Compound; Symmetry; Case; Method; Remark; Result
a-InGaZnO (In:Ga:Zn = 4:1:1); -; "O atom (bonded to 2 In and 1 Ga; 2.85 Å from the defect) at interstitial H (charge -1; as H on metal; nearest metals Zn at 1.7 Å, In at 1.8 Å, Ga at 2.8 Å, In at 3.3 Å and In at 3.4 Å)"; HSE06 on r2SCAN geometries; "such values missed their lab check; a learned potential made the glass; usually not the lowest form at this charge"; C_Q (e²qQ/h) of ¹⁷O 5.17 MHz
boundary diffusion of Mn in hcp Ru along the (10-12)[1-210] symmetric tilt boundary; -; -; r²SCAN; this method missed its lab check; "Ea along [1-210], with any defect formation energy included 3.71 eV; Ea along [10-1-1], with any defect formation energy included 4.09 eV"
monolayer of MoS2, then modified (added F: 1.4 per nm²); -; recoil ejection of F from the surface, kick along the outward normal to the F atom, which has 1 F-S bond to the surface and is outermost, 1.40 nm² cell at 0 K; r2SCAN+rVV10 on r2SCAN geometries; not checked against measurements; energy required to fully detach neutral F without re-optimisation of any atomic positions 2.50 eV
cubic Ir; Fm-3m, #225; surface step with line direction [1-12] on the (110) plane, no reconstruction, monolayer-high, from the (11 9 -1) vicinal surface with 11.1 Å wide terraces; RPBE on rescaled PBEsol geometries; "rough, as it depends on the slab's thickness; such dipoles came out smaller than the few measured ones"; step-induced dipole moment μ per edge repeat (μ > 0 lowers the work function) -0.029 D
isolated Cu adatom on monolayer WS2 under 1.5% biaxial tensile strain; -; -; transition-state theory on HSE06//r2SCAN+rVV10 with r2SCAN+rVV10's prefactor; "the same calculation in r2SCAN+rVV10 missed its lab check on barriers; only a scale, as the barrier is under 3 kT"; "site-to-site jump frequency per path along the easiest direction at 250 °C 2.3e+11 s⁻¹; site-to-site jump frequency per path along the easiest direction at 400 °C 4.5e+11 s⁻¹"
HF2⁻-mediated Si–O bond scission in the SiO2 model cluster Si(OSiH3)F2-OSiH3 in water; -; associative pathway, 2 additional explicit waters, etchant concentration 1 mol/L; DLPNO-CCSD(T)/CBS//B3LYP-D4 plus ωB97M-V/SMD solvation; this method missed its lab check; "complexation free energy at 25 °C (reactant complex minus separated reactants) 23.8 kJ mol⁻¹; relative Gibbs energy of TS1 (Si-F formation, 25 °C, separated reactants taken as zero) 26.4 kJ mol⁻¹; relative free energy ΔG of the adduct IM1 at 25 °C (separated reactants taken as zero) 6.0 kJ mol⁻¹; free energy of the Si–F bond-forming/H-transfer transition state TS2 at 25 °C relative to the reactants at infinite separation 41.4 kJ mol⁻¹; G_rel of intermediate 2 (adduct, 25 °C, reference: reactants at infinite separation) 33.5 kJ mol⁻¹; ΔG(separated reactants → adduct IM3) at 25 °C 3.3 kJ mol⁻¹"
metathesis reaction SiBr3CH3 + Al(CH3)3 → SiBr2(CH3)2 + Al(CH3)2Br in the gas phase; -; -; PBE0-D3(BJ)//ωB97X-D3(BJ); not checked against measurements; ΔH of reaction at 298 K -95.9 kJ mol⁻¹
clean Pd(111) surface; -; "surface Pd atom (bonded to 9 Pd, and to N of the adsorbate; 0.3 Å above the adsorbate-free surface's top heavy atom; one of 3 alike) beside intact adsorbed HfCp(NMe2)3, adsorbed at an areal density of 0.95/nm²"; r2SCAN on r2SCAN+rVV10 geometries; -; "Bader charge on Pd in the ground state 0.02 e; Bader charge on core-ionised Pd, counting the hole's positive charge 0.20 e"
formation of Mo(CH2CHCHCH2)2(SiH2Cl)Cl from Mo(CH2CHCHCH2)2 and SiH2Cl2 by gas-phase oxidative addition; -; -; PBE0-D3(BJ)//ωB97X-D3(BJ); the same calculation in ωB97M-V missed its lab check on activation energies; H(TS) − ΣH(isolated starting reactants) at 298 K for step 2 of 2 on the singlet path -107.1 kJ mol⁻¹
sapphire (Al2O3); -; Al-site Rh, charge +1, spin 1/2, about C1 symmetry, nucleus: O with 3 Al at 1.86 to 2.00 Å and 1 Rh at 1.95 Å, 1.95 Å from the atom with the most spin; HSE; -; "smallest-magnitude principal value of the ¹⁷O hyperfine tensor 2.26 MHz; ¹⁷O principal hyperfine coupling constant (middle by magnitude) 4.68 MHz; ¹⁷O principal hyperfine coupling constant (largest in magnitude) -24.1 MHz; core-polarization contribution to the ¹⁷O isotropic hyperfine coupling constant 5.81 MHz"
CH3CHNCH3* → CH3CNCH3* + H* on the Al-terminated Ni2Al3(10-11) surface; -; -; rev-vdW-DF2; -; "C-H bond length in the transition state (breaking bond) 1.55 angstrom; TS imaginary mode frequency with a frozen slab (absolute value) 715 cm-1; Q_ads^TS (Bader, net) -1.53 e; ZPE correction to the forward barrier -0.15 eV"
ZnO; -; Zn vacancy next to Zn-site In, most stable geometry for each charge state; DD-r2SCAN; not checked against measurements; "P_min (q = +1, EF at VBM), lowest principal value of the elastic dipole tensor Pij (P > 0 for expansion) 6.0 eV; elastic dipole P_mid (intermediate eigenvalue, positive for outward expansion of the crystal), charge +1, EF = VBM 12.4 eV; maximum eigenvalue of the elastic dipole tensor Pij for q = +1 and EF = E_VBM (positive = expansive) 12.4 eV"
cubic Al2Au; Fm-3m, #225; Au-site Fe, chemical-potential range limited by precipitation of the pure elements or by vacancies forming spontaneously, without other compounds as competing phases; PBEsol on r2SCAN geometries; not checked against measurements; "solution energy of Fe under Au-rich conditions, relative to bulk Fe 1.33 eV; solution energy of Fe under Al-rich conditions, relative to bulk Fe -0.02 eV"
hexagonal BN; -; B vacancy next to a N antisite on the B site, at the measured lattice, charge +1, spin 1, about C2v symmetry, nucleus: B with 3 N at 1.42 to 1.44 Å, 2.5 Å from the atom with the most spin, mean of 2 alike; DD-PBE0 on HSE06 geometries; -; "a_iso(¹¹B) -1.35 MHz; dipolar hyperfine coupling T of ¹¹B (A∥ = a_iso + 2T) -0.57 MHz; nuclear quadrupole coupling constant of ¹¹B 3.61 MHz; N↑ − N↓ in the atom's Voronoi cell 0.021 electrons"
Pt(CH3)3Cp adsorbed on Si-terminated PtSi(011) (axes b < a < c) precovered with 15.8 Si per nm²; -; 1.58 nm² cell; r2SCAN+rVV10//rev-vdW-DF2; "the same calculation in rev-vdW-DF2 missed its lab check on clean surfaces; the search may have missed a lower arrangement of the layer; it binds differently on the clean surface"; adsorption energy penalty vs. the clean surface (positive = weaker binding) 0.38 eV
a-In-Ga-O (cation ratio In:Ga = 1:1); -; "O atom (bonded to 2 In and 1 Ga; 2.71 Å from the defect) at an O vacancy holding one H (charge +1; as H on metal; the missing O was bonded to 3 In and 1 Ga; nearest metals In at 2.0 Å, In at 2.1 Å, Ga at 2.4 Å, In at 2.6 Å and In at 3.8 Å)"; r²SCAN; "such values missed their lab check; a learned potential made the glass"; "C_Q (e²qQ/h) of ¹⁷O 5.43 MHz; EFG tensor asymmetry 0.49"